Computed values

r2SCAN ΔSCF run on amorphous In-Ga mixed oxide with a molar In-to-Ga ratio of 1:1, Ga atom (neighbours O at 1.82, 1.83, 1.86 and 1.88 Å; nearest metal Ga at 2.78 Å), quenched sample no. 7, free of defects (remark: not checked against measurements; a learned potential made the glass) finished: Ga 2p chemical shift in binding energy, referenced to the average of all Ga sites in the defect-free film = -0.03 eV
LAK ΔSCF on r2SCAN geometries run on amorphous In-Ga-Zn oxide (In:Ga:Zn = 2:3:1), metal with a share of the trapped electrons at an O vacancy (charge 0) (remark: not checked against measurements; a learned potential made the glass; some sites include a lasting rearrangement of the glass) finished: site-averaged Ga 2p CLS (32 Ga sites, site BE minus mean Ga BE in the defect-free film) = -0.39 eV, Ga 2p binding energy minus its mean value in the defect-free film (minimum over 32 Ga sites) = -1.12 eV, ΔBE(Ga 2p) relative to the Ga mean in the defect-free film (max of 32 Ga sites) = 0.12 eV, 1σ spread of the Ga 2p core-level binding-energy shift over 32 sites where that atom is Ga = 0.31 eV, average Ga 2p chemical shift for gallium bonded to 3 O (29 sites, relative to the mean gallium binding energy in the defect-free film) = -0.38 eV, average Ga 2p chemical shift for gallium bonded to 4 O (3 sites, relative to the mean gallium binding energy in the defect-free film) = -0.50 eV
LAK ΔSCF on r2SCAN geometries run on Ga2O3 in the amorphous state, Ga atom (with a share of the trapped electrons; neighbours O at 1.87, 1.87 and 1.92 Å; nearest metal Ga at 2.33 Å; 2.49 Å from the defect) at interstitial H (charge -1; as a hydroxyl; nearest metals Ga at 2.5 Å, Ga at 2.5 Å, Ga at 2.8 Å, Ga at 2.9 Å and Ga at 3.1 Å) (remark: not checked against measurements; a learned potential made the glass; metals trap two of the electrons; without the cell's charged background, about 0.2 eV higher per unit of positive charge) finished: Ga 2p chemical shift in binding energy, referenced to the average of all Ga sites in the defect-free film = -0.69 eV
HSE06 ΔSCF on r2SCAN geometries run on amorphous Ga-Zn oxide (Ga:Zn = 1:1), nearest metal to an H on metal at an O vacancy holding two H (charge +2) (remark: not checked against measurements; a learned potential made the glass; without the cell's charged background, about 0.2 eV higher per unit of positive charge; some sites include a lasting rearrangement of the glass) finished: site-averaged Ga 2p CLS (7 Ga sites, site BE minus mean Ga BE in the defect-free film) = 0.44 eV, Ga 2p binding energy minus its mean value in the defect-free film (minimum over 7 Ga sites) = 0.06 eV, ΔBE(Ga 2p) relative to the Ga mean in the defect-free film (max of 7 Ga sites) = 0.70 eV
LAK ΔSCF on r2SCAN geometries run on amorphous In-Ga mixed oxide with a molar In-to-Ga ratio of 1:5, Ga atom (neighbours O at 1.85, 1.85 and 1.87 Å; H at 1.54 Å; nearest metal Ga at 3.04 Å; 1.54 Å from the defect) at an O vacancy holding one H (charge -1; as H on metal; the missing O was bonded to 1 In and 2 Ga; nearest metals Ga at 1.6 Å, Ga at 2.0 Å, In at 2.2 Å, Ga at 3.3 Å and Ga at 3.3 Å) (remark: not checked against measurements; a learned potential made the glass; metals trap two of the electrons, and in HSE06 such forms are almost never as stable as charge +1; without the cell's charged background, about 0.2 eV higher per unit of positive charge) finished: Ga 2p chemical shift in binding energy, referenced to the average of all Ga sites in the defect-free film = -0.69 eV
PBEsol ΔSCF on HSE06 geometries run on slab of GaN with SiO2-covered polar faces, Ga atom (bonded to 2 N at 1.86 to 1.88 Å and 1 O at 1.91 Å; 1.8 Å from the defect's centre; 1.0 Å into the GaN from the interface at the Ga face (0001) of GaN) at an N vacancy (charge +3; 1.3 Å into the GaN from the interface at the Ga face (0001) of GaN) in a stack (remark: atoms' shifts narrowly missed their lab check; one small model of the interface; includes a wider rearrangement of the stack; atoms move off their sites; a final state kept from drawing electrons into an empty level; not converged with the cell's size) finished: Ga 2p core-level shift relative to the same atom in the defect-free structure = 1.66 eV, Ga 2p ΔBE, initial-state part (with defect minus without, same atom) = 1.78 eV
HSE06 ΔSCF run on non-crystalline HfO2 layer over a non-crystalline InGaZnO4 underlayer, Ga atom (bonded to 4 O at 1.93 to 2.12 Å; 1.5 Å from the defect's centre; 1.8 Å into the amorphous InGaZnO4 from the interface) at an O vacancy (charge 0; 0.9 Å into the amorphous InGaZnO4 from the interface) in a stack (remark: atoms' shifts narrowly missed their lab check; one small model of the interface) finished: Ga 2p binding energy shift relative to the average inside the defect-free amorphous InGaZnO4 = -0.70 eV
r2SCAN ΔSCF run on amorphous Ga-Zn oxide (Ga:Zn = 5:1), Ga atom (neighbours O at 1.81, 1.83 and 1.85 Å; H at 1.67 Å; nearest metal Ga at 2.83 Å; 1.67 Å from the defect) at an O vacancy holding two H (charge +2; as one H on metal and a hydroxyl; the missing O was bonded to 3 Ga; nearest metals Ga at 1.8 Å, Ga at 1.8 Å, Ga at 2.5 Å, Ga at 3.3 Å and Ga at 3.4 Å) (remark: not checked against measurements; a learned potential made the glass; without the cell's charged background, about 0.2 eV higher per unit of positive charge) finished: Ga 2p chemical shift in binding energy, referenced to the average of all Ga sites in the defect-free film = 0.77 eV
r2SCAN ΔSCF run on amorphous InGaZnO4 of low density (4.75 g/cm³), metal with a share of the trapped electrons at an O vacancy (charge 0) (remark: not checked against measurements; a learned potential made the glass; some sites aren't minima in HSE06; some sites include a lasting rearrangement of the glass) finished: site-averaged Ga 2p CLS (18 Ga sites, site BE minus mean Ga BE in the defect-free film) = -0.45 eV, Ga 2p binding energy minus its mean value in the defect-free film (minimum over 18 Ga sites) = -0.93 eV, ΔBE(Ga 2p) relative to the Ga mean in the defect-free film (max of 18 Ga sites) = -0.04 eV, 1σ spread of the Ga 2p core-level binding-energy shift over 18 sites where that atom is Ga = 0.29 eV, site-averaged In 3d CLS (34 In sites, site BE minus mean In BE in the defect-free film) = -0.25 eV, In 3d binding energy minus its mean value in the defect-free film (minimum over 34 In sites) = -1.04 eV
LAK ΔSCF on r2SCAN geometries run on amorphous Ga-Zn oxide (Ga:Zn = 1:5), Ga atom (neighbours O at 1.79, 1.86 and 1.90 Å; H at 1.59 Å; nearest metal Zn at 3.00 Å; 1.59 Å from the defect) at an O vacancy holding one H (charge -1; as H on metal; the missing O was bonded to 1 Ga and 3 Zn; nearest metals Ga at 1.7 Å, Zn at 1.8 Å, Zn at 2.3 Å, Zn at 2.6 Å and Zn at 3.1 Å) (remark: not checked against measurements; a learned potential made the glass; it may ionize in a larger cell; metals trap two of the electrons, and in HSE06 such forms are almost never as stable as charge +1; without the cell's charged background, about 0.2 eV higher per unit of positive charge) finished: Ga 2p chemical shift in binding energy, referenced to the average of all Ga sites in the defect-free film = -0.14 eV
LAK ΔSCF on r2SCAN geometries run on a-In–Ga–Zn–O with cation ratio In:Ga:Zn = 2:1:1, Ga atom (with a share of the trapped electrons; neighbours O at 1.88, 1.92 and 1.99 Å; nearest metal Zn at 2.55 Å; 1.58 Å from the defect) at an O vacancy with one H 3.1 Å away (charge -1; as H on metal; the missing O was bonded to 1 Ga and 2 Zn; the metals nearest to the vacant site are Zn at 1.6 Å, Ga at 1.6 Å, Zn at 2.2 Å, Zn at 2.6 Å and In at 3.3 Å) (remark: not checked against measurements; a learned potential made the glass; the structure isn't a minimum in HSE06; it may ionize in a larger cell; metals trap two of the electrons, and in HSE06 such forms are almost never as stable as charge +1; without the cell's charged background, about 0.2 eV higher per unit of positive charge) finished: Ga 2p chemical shift in binding energy, referenced to the average of all Ga sites in the defect-free film = -0.76 eV
HSE06 ΔSCF on r2SCAN geometries run on aluminium nitride (AlN), Y–Ga complex (Y_Al–Ga_Al), charge 0, atom: Ga with 4 N at 1.93 to 1.95 Å, part of the defect (remark: such values missed their lab check, which had only other elements) finished: Ga 2p BE shift referenced to the gallium-on-aluminum defect with charge 0 = -0.01 eV
r2SCAN ΔSCF on HSE06 geometries run on slab of Al0.25Ga0.75N with Si3N4-covered polar faces, Ga atom (bonded to 3 N at 1.95 to 2.07 Å and 1 Si at 2.40 Å; 1.8 Å from the defect's centre; 0.6 Å into the Al0.25Ga0.75N from the interface at the metal face (0001) of Al0.25Ga0.75N) at an N vacancy (charge -1; 1.2 Å into the amorphous Si3N4 from the interface at the metal face (0001) of Al0.25Ga0.75N) in a stack (remark: atoms' shifts narrowly missed their lab check; one small model of the interface) finished: Ga 2p core-level shift relative to the same atom in the defect-free structure = -0.50 eV
r2SCAN ΔSCF run on amorphous Ga-Zn oxide (Ga:Zn = 2:1), Ga atom (with a share of the trapped electrons; neighbours O at 1.85 and 1.95 Å; nearest metal Zn at 2.43 Å; 3.57 Å from the defect) at interstitial H (charge -1; as a hydroxyl; nearest metals Ga at 2.4 Å, Zn at 2.4 Å, Zn at 2.5 Å, Ga at 3.0 Å and Ga at 3.4 Å) (remark: not checked against measurements; a learned potential made the glass; metals trap two of the electrons; includes a lasting rearrangement of the glass; without the cell's charged background, about 0.2 eV higher per unit of positive charge) finished: Ga 2p chemical shift in binding energy, referenced to the average of all Ga sites in the defect-free film = -0.49 eV
HSE06 ΔSCF on r2SCAN geometries run on monoclinic zirconium(IV) oxide in P2_1/c, Ga–C complex (Ga_Zr–C_O), charge +3, on the O site with 3 Zr at 2.05 to 2.16 Å, atom: Ga with 1 C at 1.92 Å and 4 O at 1.92 to 2.00 Å, part of the defect (remark: such values missed their lab check, which had only other elements) finished: Ga 2p BE shift referenced to the gallium-on-zirconium defect with charge -1 = 0.59 eV
LAK ΔSCF on r2SCAN geometries run on amorphous In-Ga-Zn oxide (In:Ga:Zn = 10:1:1), nearest metal to an H on metal at an O vacancy holding one H (charge +1) (remark: not checked against measurements; a learned potential made the glass; without the cell's charged background, about 0.2 eV higher per unit of positive charge; some sites aren't minima in HSE06) finished: site-averaged Ga 2p CLS (6 Ga sites, site BE minus mean Ga BE in the defect-free film) = 0.19 eV, Ga 2p binding energy minus its mean value in the defect-free film (minimum over 6 Ga sites) = -0.06 eV, ΔBE(Ga 2p) relative to the Ga mean in the defect-free film (max of 6 Ga sites) = 0.71 eV
r2SCAN ΔSCF run on amorphous In-Ga mixed oxide with a molar In-to-Ga ratio of 1:2, Ga atom (with a share of the trapped electrons; neighbours O at 1.85, 1.96 and 1.98 Å; nearest metal In at 2.73 Å; 2.54 Å from the defect) at interstitial H (charge -1; as a hydroxyl; nearest metals Ga at 2.4 Å, Ga at 2.5 Å, Ga at 2.5 Å, In at 2.9 Å and Ga at 3.2 Å) (remark: not checked against measurements; a learned potential made the glass; metals trap two of the electrons, and in HSE06 such forms are almost never as stable as charge +1; without the cell's charged background, about 0.2 eV higher per unit of positive charge) finished: Ga 2p chemical shift in binding energy, referenced to the average of all Ga sites in the defect-free film = -0.80 eV
HSE06 ΔSCF run on fully strained Al0.25Ga0.75N on (0001) GaN, Ga atom (bonded to 3 N at 1.97 to 2.10 Å and 1 Ga at 2.67 Å; 1.8 Å from the defect's centre; 3.9 Å into the GaN from the interface at the N face (000-1) of GaN) at an N vacancy (charge -1; 3.6 Å into the GaN from the interface at the N face (000-1) of GaN) in a stack (remark: atoms' shifts narrowly missed their lab check; one small model of the interface; the alloy is an ordered stand-in) finished: Ga 2p core-level shift relative to the same atom in the defect-free structure = -0.84 eV
HSE06 ΔSCF on r2SCAN geometries run on a-In–Ga–Zn–O with cation ratio In:Ga:Zn = 4:2:3, Ga atom (neighbours O at 1.81, 1.84 and 1.90 Å; H at 1.59 Å; nearest metal Zn at 2.95 Å; 1.59 Å from the defect) at an O vacancy holding one H (charge -1; as H on metal; the missing O was bonded to 2 In and 1 Ga; nearest metals In at 1.8 Å, In at 1.8 Å, Ga at 2.1 Å, In at 3.1 Å and Ga at 3.2 Å) (remark: not checked against measurements; a learned potential made the glass; it may ionize in a larger cell; metals trap two of the electrons, and in HSE06 such forms are almost never as stable as charge +1; without the cell's charged background, about 0.2 eV higher per unit of positive charge) finished: Ga 2p chemical shift in binding energy, referenced to the average of all Ga sites in the defect-free film = 0.17 eV
r2SCAN ΔSCF on HSE06 geometries run on non-crystalline Al2O3 layer over a non-crystalline In3GaZn2O8 underlayer, Ga atom (bonded to 4 O at 1.81 to 1.91 Å; 3.0 Å from the defect's centre; 2.1 Å into the amorphous In3GaZn2O8 from the interface) at an O vacancy (charge +2; 0.6 Å into the amorphous In3GaZn2O8 from the interface) in a stack (remark: atoms' shifts narrowly missed their lab check; one small model of the interface; includes a wider rearrangement of the stack; atoms move off their sites) finished: Ga 2p binding energy shift relative to the average inside the defect-free amorphous In3GaZn2O8 = 0.47 eV
r2SCAN ΔSCF run on gallium monoarsenide (GaAs), vacancy–Sn complex (V_As–Sn_Ga), charge +2, atom: Ga with 3 As at 2.40 Å, 2.9 Å from the defect (remark: such values missed their lab check, which had only other elements; one k-point can split like atoms by about 0.3 eV) finished: Ga 2p core-electron binding energy shift (ΔCEBE) relative to the pristine lattice = 0.89 eV, Ga 2p initial-state CLS vs. defect-free bulk = 0.98 eV, final-state relaxation contribution to the Ga 2p BE shift from the perfect-lattice value = -0.09 eV